formula  symmetry  case  theory  calculated bandgap [eV]  experiment
Ba2CaPbTi4O12  I4/mmm  -  PBEsol0  3.8  -
NbTaO5  Pmn2_1, #31  -  HSE06@PBE  4.0  -
Ru2TaTi(110) surface  P4/mmm, #123  8.7 Å film  RPBE  0.0  -
Hf3ZrS4Se4  P3m1  sheet, 2 layers  HSE06@PBE  1.4  -
Al5P3Sb2  I-4m2  -  r2SCAN meta-GGA  1.2  -
V2NbTaSe10  Cm, #8  -  DFT-LDA  0.3  -
alpha-quartz SiO2(0001) surface  P3_121, #152  9.1 Å film  DFT (PBEsol)  3.7  bulk SiO2 (quartz, P3121): band gap 9.0 eV (approximate)
wurtzite BP(10-10) surface  -  8.3 Å film  HSE06 hybrid DFT  1.4  bulk BP (adamantine, F-43m): band gap 2.0 eV (300 K)
BN  -  2D sheet  HSE06 hybrid DFT  5.6  -
AlInPSb(11-20) surface  R3m, #160  8.5 Å film  HSE06@PBE  1.7  -
GaInSe2  R3m, #160  -  r2SCAN+rVV10  0.7  -
CuAu-ordered AlGaN2  P-4m2  -  GW (G₀W₀@PBE)  4.3  -
rocksalt CsCl  -  -  HSE06+D3(BJ)  6.1  CsCl (Pm-3m): band gap 8.1 eV
Cu3Al  Pmmn  (001) surface, 13.7 Å film  DFT (PBEsol)  0.0  -
PbBa2As2(100) surface  Cmc2_1, #36  8.9 Å film  DFT (PBEsol)  0.8  -
Al2In2P3As  Pmm2, #25  -  GW (G₀W₀@PBE)  1.9  -
PAsO4  Pnma  sheet, 1 layer  HSE06@PBE  6.1  -
WTaSi4(010) surface  Cmmm, #65  15.9 Å film  r2SCAN meta-GGA  0.0  -
InP(110) surface  -  8.3 Å film  DFT (PBEsol)  1.3  bulk InP (F-43m): band gap 1.35 eV (300 K)
Cd2K2O3  P2_1/c, #14  -  HSE06 hybrid DFT  1.9  -
MgMn6Sn6  P6/mmm  -  DFT (PBEsol)  0.0  -
CaGa2As2  R-3m  -  PW91  0.0  -
Si3H  -  2D sheet, with F for the outermost H  vdW-DF2  1.3  -
rock-salt PbSe  Fm-3m  (001) surface, 12.4 Å film  DFT-LDA  0.7  bulk PbSe (Fm-3m): band gap 0.28 eV (300 K)